DFT results

DFT-r2SCAN gives a neutral Ga-on-Al antisite (site 3 of 3) in In2Ga2Al3As7 [Cm] (56-atom cell, from the pure elements) a formation energy of 0.4 eV.

DFT-PBEsol gives a neutral carbon vacancy defect (next to 3 Hf and 3 Ta) in Hf5Ta2C7 [P-1] (28-atom cell, from the pure elements) (remark: doubtful: it relaxed to a cell whose proportions differ from the given one's by over 8%) a formation energy of 1.1 eV.

DFT-HSE06 predicts that neutral interstitial oxygen in CaSn2Sb [P4/mmm] (32-atom cell, from the pure elements) (remark: doubtful: it includes the strain energy of another functional's geometry) has a formation energy of -1.9 eV.

DFT-r2SCAN gives a neutral Au-on-Pd antisite (next to 2 Au and 6 Sn) in Pd2AuAgSn4 [P2/m] (32-atom cell, from the pure elements) a formation energy of 0.8 eV.

DFT-HSE06 predicts that a neutral Al vacancy (site 2 of 2) in GaAl3Sb4 [I-42m] (32-atom cell, from the pure elements) (remark: doubtful: it includes the strain energy of another functional's geometry) has a formation energy of 3.3 eV.

BEEF-vdW predicts that a neutral Sc-on-Au antisite in ScPdAuAg [I-4m2] (32-atom cell, from the pure elements) (remark: doubtful: it includes the strain energy of another functional's geometry) has a formation energy of 0.8 eV.

DFT-HSE06 predicts that a neutral sodium vacancy defect in namansilite (NaMnSi2O6) (40-atom cell, from the pure elements) has a formation energy of 4.2 eV.

DFT-HSE06 gives a neutral molybdenum-on-nickel antisite in MoNiAu2 [P4mm] (32-atom cell, from the pure elements) (remark: doubtful: it includes the strain energy of another functional's geometry) a formation energy of 0.0 eV.

PET-OMat-S (machine-learned potential) predicts that a neutral iron-on-cobalt antisite in Fe3RhCo2 [P4/mmm] (24-atom cell, from the pure elements) has a formation energy of 0.0 eV.

PET-OMAD-S (machine-learned potential) gives a neutral palladium vacancy defect in Rh2PdSi2 [P4/mbm] (30-atom cell, from the pure elements) a formation energy of 1.3 eV.

r2SCAN+SOC gives a neutral zinc vacancy defect (site 1 of 5) in ordered Cd0.25Hg0.125Zn0.625S [P1] (32-atom cell, from the pure elements) a formation energy of 4.5 eV.

DFT-HSE06 predicts that a neutral In vacancy (12-fold site) in Zr4MoIn3 [P4/mmm] (32-atom cell, from the pure elements) (remark: doubtful: it includes the strain energy of another functional's geometry) has a formation energy of 1.9 eV.

DFT-PBEsol gives a neutral silver-on-sodium antisite (site 2 of 2) in Na2AgSbBr6 [R3] (40-atom cell, from the pure elements) a formation energy of 2.7 eV.

DFT-r2SCAN gives a neutral fluorine vacancy defect in FeVP2O8F2 [P-1] (28-atom cell, from the pure elements) a formation energy of 3.6 eV.

DFT-HSE06 gives a neutral germanium vacancy defect in Zr4Co7Ge6 [Im-3m] (34-atom cell, from the pure elements) (remark: doubtful: it includes the strain energy of another functional's geometry) a formation energy of 2.9 eV.

GAM gives a neutral titanium vacancy defect in TiVO3 [R3c] (40-atom cell, from the pure elements) (remark: doubtful: it includes the strain energy of another functional's geometry) a formation energy of 3.5 eV.

PET-OMat-S (machine-learned potential) gives a neutral Ge-on-Si antisite (site 1 of 5) in Sn2Si5Ge7 [P1] (28-atom cell, from the pure elements) a formation energy of -0.1 eV.

r2SCAN+SOC gives a neutral gallium-on-germanium antisite in LaRh2GaGe [I4mm] (25-atom cell, from the pure elements) (remark: doubtful: it includes the strain energy of another functional's geometry) a formation energy of 0.2 eV.

DFT-r2SCAN predicts that a neutral As-on-P antisite in Ga3AlP2As2 [Fmm2] (32-atom cell, from the pure elements) has a formation energy of 0.2 eV.

PET-OMat-S (machine-learned potential) predicts that a neutral H interstitial in TiMo3C2N2 [P3m1] (32-atom cell, from the pure elements) has a formation energy of 0.2 eV.

PET-OMat-S (machine-learned potential) predicts that a neutral lithium vacancy defect in LiTi3O6 [R3] (40-atom cell, from the pure elements) has a formation energy of 2.0 eV.

HSE06+D3(BJ) predicts that a neutral tin-on-hafnium antisite (site 2 of 2) in Hf2ZrSnSe8 [P2/m] (24-atom cell, from the pure elements) (remark: doubtful: it includes the strain energy of another functional's geometry) has a formation energy of 3.7 eV.

DFT (LDA) predicts that a neutral Mg vacancy (next to 1 In, 7 Mg and 5 Zn) in Mg3ZnIn [C2/m] (30-atom cell, from the pure elements) (remark: doubtful: it includes the strain energy of another functional's geometry) has a formation energy of 0.9 eV.

DFT (LDA) predicts that a neutral silver-on-scandium antisite in Sc2AgAl2 [P4/mbm] (30-atom cell, from the pure elements) (remark: doubtful: it includes the strain energy of another functional's geometry) has a formation energy of 1.4 eV.